La2Ir2Zn intermetallic (Immm)
functional: BEEF-vdW
remark: doubtful: it includes the strain energy of another functional's geometry
formation energy from the elements: -0.68 eV/atom

K2Ag2SeTe (P-6m2)
functional: DFT-PBEsol
calculated Eg: 0.00 eV